Computed values

## Sr-doped polar orthorhombic Hf$_{0.5}$Zr$_{0.5}$O$_2$ (Pca2₁) with Sr on 3.12% of cation sites and charge-compensating vacancies on 1.56% of O sites, +1% biaxially strained (001) film, disorder represented by a single Zr$_{16}$Hf$_{15}$SrO$_{63}$ SQS, concerted polarization flip via Pbcm as the oxygens pass between cations from one side of their plane to the other
r2SCAN+rVV10 results
remark: this method missed its lab check; real films switch at far lower fields
E$_c$ (intrinsic, max. path slope, forward): 16.4 MV/cm
intrinsic E$_c$ from the steepest slope of the path (backward): 16.4 MV/cm

## polar orthorhombic (Pca21) ZrO2 with Ba on 6.25% of the cation sites and compensating vacancies on 3.12% of the O sites, (001) film at 0% biaxial strain, one quasi-random Zr30Ba2O62 cell, uniform polarization reversal with oxygen crossing the cation planes, through Pbcm
LDA results
remark: the same calculation in r2SCAN+rVV10 missed its lab check; real films switch at far lower fields
E$_c$ (intrinsic, max. path slope, forward): 15.7 MV/cm
intrinsic E$_c$ from the steepest slope of the path (backward): 15.7 MV/cm

## polar orthorhombic (Pca21) ZrO2 with Ba on 3.12% of the cation sites and W on 3.12% of the cation sites, stress-free, one quasi-random Zr30BaWO64 cell, uniform polarization reversal with the polar and spacer layers swapping roles
PBEsol results
remark: the same calculation in r2SCAN+rVV10 missed its lab check; real films switch at far lower fields
E$_c$ (intrinsic, max. path slope, forward): 7.5 MV/cm
intrinsic E$_c$ from the steepest slope of the path (backward): 7.6 MV/cm

## wurtzite Al$_{0.67}$Sc$_{0.33}$N alloyed with Ca and Ti at 8.33% and 8.33% of the cation sites, respectively, no applied stress, one quasirandom Al$_{24}$Sc$_{16}$Ti$_4$Ca$_4$N$_{48}$ supercell, single-domain homogeneous reversal by way of the h-BN-type structure
r²SCAN results
remark: the same calculation in r2SCAN+rVV10 missed its lab check; real films switch at far lower fields
E$_c$ (intrinsic, max. path slope, forward): 9.5 MV/cm
intrinsic E$_c$ from the steepest slope of the path (backward): 7.8 MV/cm

## Ba-doped polar orthorhombic Hf$_{0.5}$Zr$_{0.5}$O$_2$ (Pca2₁) with Ba on 3.12% of cation sites and charge-compensating vacancies on 1.56% of O sites, +1% biaxially strained (001) film, disorder represented by a single Zr$_{16}$Hf$_{15}$BaO$_{63}$ SQS, concerted polarization flip via Pbcm as the oxygens pass between cations from one side of their plane to the other
r2SCAN+rVV10 results
remark: this method missed its lab check; real films switch at far lower fields
E$_c$ (intrinsic, max. path slope, forward): 16.1 MV/cm
intrinsic E$_c$ from the steepest slope of the path (backward): 16.0 MV/cm

## polar Pca21 HfO$_2$ containing 6.25 Sr atoms per 100 cation sites and 3.12 compensating vacancies per 100 O sites (dopants successively filling adjacent cation sheets normal to [001]), stress-free Hf$_{30}$Sr$_2$O$_{62}$ supercell, uniform polarization switching through the Pbcm phase, oxygen passing through the cation planes
r²SCAN results
remark: the same calculation in r2SCAN+rVV10 missed its lab check; real films switch at far lower fields
E$_c$ (intrinsic, max. path slope, forward): 21.3 MV/cm
intrinsic E$_c$ from the steepest slope of the path (backward): 20.2 MV/cm

## polar orthorhombic (Pca21) Hf0.5Zr0.5O2 with La on 6.25% of the cation sites, Ce on 3.12% of the cation sites and compensating vacancies on 1.56% of the O sites, stress-free, one quasi-random Zr15Hf14La2CeO63 cell, uniform polarization reversal with oxygen crossing the cation planes, through Pbcm
LDA results
remark: the same calculation in r2SCAN+rVV10 missed its lab check; real films switch at far lower fields
E$_c$ (intrinsic, max. path slope, forward): 16.5 MV/cm
intrinsic E$_c$ from the steepest slope of the path (backward): 16.4 MV/cm

## Ca-doped polar orthorhombic Hf$_{0.75}$Zr$_{0.25}$O$_2$ (Pca2₁) with Ca on 3.12% of cation sites and charge-compensating vacancies on 1.56% of O sites, stress-free, one SQS (Hf$_{23}$Zr$_8$CaO$_{63}$), homogeneous switching, polar layers become spacers and spacers become polar
r²SCAN results
remark: the same calculation in r2SCAN+rVV10 missed its lab check; another path to the same state is lower; real films switch at far lower fields
E$_c$ (intrinsic, max. path slope, forward): 13.8 MV/cm
intrinsic E$_c$ from the steepest slope of the path (backward): 12.5 MV/cm